Computed values

Formula  Space group  System  Theory  Remark  Result
AgAl2Se4  P-42m  in the unit cell of AgAl2Te4  MACE-MPA-0 (machine-learned potential)  -  C44 15.05 GPa; Voigt-Reuss-Hill Poisson ratio ν_VRH 0.186; polycrystalline longitudinal sound velocity 3.126 km s⁻¹; polycrystalline transverse sound velocity 1.941 km s⁻¹; elastic-constant Debye temperature TD 199.6 K
CaMnSb2  P4/nmm  +3% biaxial strain in the (001) plane, other dimensions held  AM05  -  calculated energy band gap 0.00 eV
InAlSb2  R3m  +2% biaxial strain in (0001), no Poisson relaxation  mBJ  -  me* 0.06 m₀
Co3Ni  P-6m2  -  mBEEF  doubtful: it includes the strain energy of another functional's geometry  E_f -0.03 eV atom⁻¹